intermediate complex in the ligand exchange Rh(C$_2$H$_5$)$_2$Cl + Zn(C$_2$H$_5$)$_2$ → Rh(C$_2$H$_5$)$_3$ + Zn(C$_2$H$_5$)Cl in the gas phase, on the singlet surface but off the reaction path, with the old bonds as well as the new by ωB97X-D3(BJ) -> length of the Rh–Cl bond that is cleaved in the reaction 2.34 Å, Rh-Cl Mayer bond order (bond broken by the reaction) 0.67, length of the Zn–C bond that is cleaved in the reaction 2.11 Å, Zn-C Mayer bond order (bond broken by the reaction) 0.64, Rh–C distance (bond formed in the reaction) 2.34 Å, MBO of the Rh–C bond that forms in the reaction 0.31
gas-phase ligand exchange between Rh(hfac)(CO)$_2$ and Al(CH$_3$)$_2$Cl yielding RhCl(CO)$_2$ and Al(hfac)(CH$_3$)$_2$, hfac: hexafluoroacetylacetonate by ωB97X-D3(BJ) -> length of the new rhodium–chlorine bond in the first reaction product 2.24 Å, Mayer bond order between the newly bonded Rh and Cl atoms in the first product 0.84, Hirshfeld stockholder charge on the first product's rhodium atom 0.27 e, Al-O bond length in the second product (bond formed by the reaction) 1.88 Å, Mayer bond order of the new Al-O bond in the second product 1.23, Hirshfeld charge on Al in the second product 0.52 e
entrance-channel complex of the gas-phase RhCl(CO)$_2$ + Ga(CH$_3$)$_3$ → Rh(CH$_3$)(CO)$_2$ + Ga(CH$_3$)$_2$Cl exchange reaction, spin-zero state by ωB97X-D3(BJ) -> length of the Rh–Cl bond that is cleaved in the reaction 2.31 Å, Rh-Cl Mayer bond order (bond broken by the reaction) 0.82, length of the Ga–C bond that is cleaved in the reaction 2.28 Å, Ga-C Mayer bond order (bond broken by the reaction) 0.39, Rh–C distance (bond formed in the reaction) 2.16 Å, MBO of the Rh–C bond that forms in the reaction 0.68
RhCl3 + In(CH3)3 → Rh(CH3)Cl2 + In(CH3)2Cl ligand-exchange transition state in the gas phase, singlet path by ωB97X-D3(BJ) -> breaking rhodium–chlorine bond distance 2.26 Å, Rh-Cl Mayer bond order (breaking bond) 0.85, breaking indium–carbon bond distance 2.59 Å, In-C Mayer bond order (breaking bond) 0.19, r(Rh–C) for the bond being formed 2.09 Å, forming-bond Rh-C Mayer BO 0.89